## RhAl (CsCl prototype), Σ3 (112)[1-10] symmetric tilt grain boundary, Mg on Al site, one solute atom per 0.87 nm²
r2SCAN meta-GGA results
remark: not checked against measurements
segregation energy from a substitutional site in bulk RhAl (negative if bound) (most stable site): 0.08 eV